Computed values

With r²SCAN, we obtain for Zn4Cd6SeSTe8 (space group P1) (-1% biaxial strain in the (001) plane) a hole mass (harmonic mean over directions) of 0.233 m_e, an energy relative to the unstrained cell of 1.413 meV/atom and a mean in-plane stress, positive in tension of -0.655 GPa.
With r2SCAN+rVV10, we obtain for In₂MoN₆W (space group R3) a hole mass (harmonic mean over directions) of 0.921 m_e and a median energy of the optical transitions of 4.109 eV.
With mBEEF, we obtain for Na2Nb2Se3Te (space group P3m1) a hole mass (harmonic mean over directions) of 0.646 m_e.
With PBEsol, we obtain for H₄MnNP₃S₆ (space group R3) (remark: doubtful) a hole mass (harmonic mean over directions) of 2.264 m_e.
With SCAN, we obtain for Cd₂PbSSe₂ (space group Cm) (remark: doubtful) a hole mass (harmonic mean over directions) of 0.970 m_e.
With r²SCAN, we obtain for C₂NiO₆Pb (space group R-3m) a hole mass (harmonic mean over directions) of 3.208 m_e and a largest spin moment on one atom of 1.731 μB.
With r²SCAN, we obtain for Mg₆Pb₂SSe₇ (space group Cm) a hole mass (harmonic mean over directions) of 0.516 m_e.
Calculations on C₆H₆Br₂N₂O (space group P-1) with r2SCAN+D3(BJ) (remark: doubtful) yield a hole mass (harmonic mean over directions) of 3.849 m_e.
With LMBJ, we obtain for CaCdO₆SZn (space group R3) (remark: doubtful) a hole mass (harmonic mean over directions) of 6.438 m_e.
Calculations on Cl₃Y (space group Pmmn) with HSE06 (remark: doubtful) yield a hole mass (harmonic mean over directions) of 2.719 m_e.
Calculations on Mg₄N₂Se (space group Cmcm) with r²SCAN yield a hole mass (harmonic mean over directions) of 0.561 m_e.
Calculations on BeCuGaSe₃ (space group Cc) (biaxial ε_∥ = -1%, (001) plane) with PBEsol (remark: doubtful) yield a hole mass (harmonic mean over directions) of 0.331 m_e.
With PBEsol+D3(BJ), we obtain for CO₂ (space group P4₂/mnm) (P = 2 GPa) (remark: doubtful) a hole mass (harmonic mean over directions) of 2.340 m_e.
With r²SCAN, we obtain for paraelectric Al₂BaO₄ (biaxial ε_∥ = -2.4%, (0001) plane) (remark: doubtful) a hole mass (harmonic mean over directions) of 1.923 m_e.
Calculations on BeGe₂N₄Zn (space group Aem2) with MGGAC (remark: doubtful) yield a hole mass (harmonic mean over directions) of 1.033 m_e.
With rVV10, we obtain for ordered Si₀.₅Sn₀.₅ (space group P3m1) a hole mass (harmonic mean over directions) of 0.085 m_e.